Computed values

DFT (PBEsol) gives the band of the O-H stretch of weakly hydrogen-bonded OH bonded to Hf and Si (one mode per cell) at the reacting site after the step O-H* + O-Hf(OMe)3* → (O)2Hf(OMe)2* + MeOH (earlier: Hf(OMe)4 monomer binds at O-H and loses OMe as MeOH) on amorphous SiO₂ slab bearing 4.1 OH per square nanometer of surface (lateral cell size 1.5 nm²) (remark: not checked against measurements; one small patch, and a learned potential made the glass; the product may have lower forms; rough, from few k-points) an IR intensity per cell summed over both in-plane directions of 250 km/mol.